{"formula": "3-atom Mg cluster on the hydroxylated m-HfO₂ (-111) surface, with terminal and bridging OH coverages of 2.3 and 2.3 nm⁻²", "case": "energetically preferred flat adsorption geometry", "xc": "r2SCAN+rVV10", "minimum Mg–Mg distance within the cluster [Å]": 2.85, "shortest interatomic distance to O in the surface [Å]": 1.99, "cluster net spin magnetic moment from Hirshfeld analysis [Bohr magnetons]": 0.6, "metal–support adhesion energy of the whole cluster, with the free cluster held in its adsorbed shape (positive if bound) [eV]": 3.36}
{"formula": "cluster of 5 Mg atoms on Mo(110)", "case": "energetically preferred flat adsorption geometry", "xc": "r2SCAN+rVV10", "minimum Mg–Mg distance within the cluster [Å]": 3.10, "shortest interatomic distance to Mo in the surface [Å]": 2.76, "Q_Bader of the cluster [e]": 5.44, "cluster net spin magnetic moment from Hirshfeld analysis [Bohr magnetons]": 0.0, "metal–support adhesion energy of the whole cluster, with the free cluster held in its adsorbed shape (positive if bound) [eV]": 10.76}
{"formula": "Mg_5 on clean ZrN(100)", "case": "energetically preferred flat adsorption geometry", "xc": "r2SCAN+rVV10", "minimum Mg–Mg distance within the cluster [Å]": 3.14, "shortest interatomic distance to N in the surface [Å]": 2.20, "cluster net spin magnetic moment from Hirshfeld analysis [Bohr magnetons]": 0.4, "metal–support adhesion energy of the whole cluster, with the free cluster held in its adsorbed shape (positive if bound) [eV]": 7.80}